Calculated properties

r2SCAN meta-GGA run on RbK3N4F2 (Cm) finished: volume per atom = 19 Å³ per atom
r2SCAN+D3(BJ)-ATM run on KHI2 (I4/mcm) finished: orientationally averaged effective hole mass (harmonic average) = 0.792 m_e